Calculations on RaSrMo2O8 (P-3m1, trigonal) with HSE yield a magnetic moment per atom of 0.00 μ_B/atom. With GGA-PBE, we obtain for MnRhBe2 (Fm-3m, cubic) a magnetic moment per atom of 0.77 μ_B/atom.